With r²SCAN, we obtain for interstitial As at the Σ13 (510)[001] symmetric tilt grain boundary in diamond-cubic Si (most stable interstitial site, charge 0, one solute atom per 1.51 nm²) (remark: not checked against measurements) a ΔE_seg from a bulk Si interstitial site (negative = attractive) of -2.24 eV.

With transition-state theory on r²SCAN+rVV10, we obtain for trichloro(cyclopentadienyl)hafnium adsorbed on a full inhibitor layer of butanethiol (bound by BuSH → C4H9S* + ½ H2; 5.7 per nm²), less one molecule per cell, on bare Ru(0001) (1.57 nm² cell) (remark: not checked against measurements; with estimated vibrations) a log10 of the molecular desorption rate constant in s⁻¹ at 150 °C of 12.1.

Calculations on atomic F adsorbed on α-cristobalite SiO2(101) with 4.9 Si-CH3 per nm² (surface concentration 0.61E14 cm-2) with rev-vdW-DF2//r²SCAN+rVV10 (remark: not checked against measurements; at best metastable, as a reacted form is lower in r2SCAN+rVV10; a bond of the surface opens) yield an adsorption energy, negative when adsorption is favourable of -0.91 eV and an adsorption energy relative to ½ F2 of 0.27 eV.

With RPBE//rev-vdW-DF2, we obtain for the reaction SiCH3* → CH3* + Si* on Mo(110) (remark: not checked against measurements) a surface reaction energy ΔE, each adsorbate in its own cell of 0.34 eV.

With LAK on r²SCAN geometries, we obtain for an O atom (bonded to 4 In; 3.60 Å from the defect) at an O vacancy (charge +2; the missing O was bonded to 2 In and 1 Ga; nearest metals In at 2.1 Å, In at 2.2 Å, Ga at 2.2 Å, In at 3.2 Å and In at 3.9 Å) in amorphous mixed oxide of indium, gallium and zinc in the atomic proportions 4:1:1 (remark: such values missed their lab check; a learned potential made the glass) an oxygen-17 quadrupolar coupling C_Q of -2.02 MHz.

With RPBE//rev-vdW-DF2, we obtain for the reaction CH3CH(CH3)NC(CH3)(O)NCH(CH3)CH3* → iPr-amd* + O* on Cu(111) (iPr-amd: N,N'-diisopropylacetamidinate) a barrier height from the adsorbed reactant to the transition state of 0.15 eV.

With RPA@PBEsol//r²SCAN+rVV10, we obtain for AlCl3 on bare C-type (bixbyite) In2O3(111) (not dissociated, surface concentration 0.56E14 cm-2) (remark: not checked against measurements; counts from the monomer, though the vapour can be largely dimers) an adsorption energy, negative when adsorption is favourable of -3.04 eV.

Calculations on nitrogen in an interstitial position in monoclinic zirconia [P21/c] (charge -2, spin 1/2, about C1 symmetry, nucleus: Zr with 7 O at 2.10 to 2.44 Å and 1 N at 2.17 Å, 2.17 Å from the atom with the most spin) with HSE (remark: this charge is never the stable one) yield a quadrupole interaction constant eQV_zz/h for zirconium-91 of 26.5 MHz, an electric field gradient asymmetry parameter of 0.70, a spin-up minus spin-down electron count in the atom's Voronoi cell of 0.006 electrons, an integrated s spin density inside the atomic PAW sphere of -0.001 electrons, a d-orbital spin population in the atom's PAW sphere of 0.001 electrons and a f component of the site's PAW-sphere spin magnetisation of 0.001 electrons.

With HSE06 on r²SCAN+rVV10 geometries, we obtain for vacancy-compensated Y-doped HfO2 in the antipolar Pbca structure, 12.5% Y on cation sites, 3.12% V_O on O sites (relaxed lattice parameters and positions (zero stress), one Hf28Y4O62 SQS, no configurational averaging) (remark: not checked against measurements) a highest occupied state relative to that of the ferroelectric Pca2_1 phase (anion alignment) of -0.07 eV and a conduction band edge relative to that of the polar Pca21 phase, with levels aligned at the anions of -0.02 eV.

Calculations on a polar o-phase (Pca21) Hf0.5Zr0.5O2 (100) film with 6 layers of metal ions and vacuum on both sides (polar c axis, alternating Hf and Zr planes, under +3% biaxial strain, clean surfaces) with HSE06 on r²SCAN+rVV10 geometries (remark: not checked against measurements; it may have no barrier to the lower form; only metastable; the k-mesh can miss a band edge) yield a bulk-based EA of the positively polarized surface of 3.63 eV and an electron affinity from the bulk CBM at the negative polar surface of 3.11 eV.

Calculations on Fe on Ga's site next to a vacancy of N in wurtzite GaN [P63mc] (charge +3, spin 5/2, about C3v symmetry, nucleus: Ga with 4 N at 1.94 to 1.96 Å, 4.11 Å from the atom with the most spin, mean of 3 alike) with PBEsol on HSE06 geometries yield an e²qQ/h for ⁶⁹Ga of 2.94 MHz and a spin-up minus spin-down electron count in the atom's Voronoi cell of 0.000 electrons.

With r²SCAN, we obtain for amorphous In–Hf mixed oxide, In:Hf = 5:1 in at.% (remark: a learned potential made the glass; not checked against measurements) a share of linked metal-oxygen polyhedra that share a corner of 65 %, a share of linked metal-oxygen polyhedra that share an edge of 33 % and a share of linked metal-oxygen polyhedra that share a face of 2 %.

With r²SCAN on HSE06 geometries, we obtain for a defect pair of a vacancy on the oxygen sublattice and a silicon-on-hafnium substitution in m-hafnium oxide (charge +1, spin 1/2, on the O site with 3 Hf at a mean 2.08 Å, about C1 symmetry, nucleus: Hf with 7 O at 2.02 to 2.36 Å, 3.46 Å from the atom with the most spin) (remark: this charge is never the stable one) a spin-up minus spin-down electron count in the atom's Voronoi cell of 0.004 electrons.

Calculations on a pair of neutral Zn and Kr atoms in vacuum (lowest state found, referenced to the free atoms) with scalar-relativistic ωB97M-V (remark: not checked against measurements) yield an E_int at R = 2 Å of 3.274 eV, an E_int at R = 2.2 Å of 1.870 eV, an E_int at R = 2.4 Å of 1.086 eV, an E_int at R = 2.6 Å of 0.626 eV, an E_int at R = 2.8 Å of 0.350 eV and an E_int at R = 3 Å of 0.186 eV.

Calculations on the reaction HCl* + O* → OH* + Cl* on Si-terminated MnP-type RhSi(011) (axes b < a < c) with RPBE//rev-vdW-DF2 yield an activation energy relative to the separately adsorbed reactants of 0.05 eV.

Calculations on Al (single atom) / free-standing pristine 1L 1T-HfS2 (as-landed position, N_sheet = 48 with PBC) with HSE06+rVV10 on r²SCAN+rVV10 geometries (remark: the spin state depends on the k-mesh) yield a HOMO energy relative to the vacuum level on the atom's side of -5.02 eV and a LUMO energy relative to the vacuum level on the atom's side of -4.78 eV.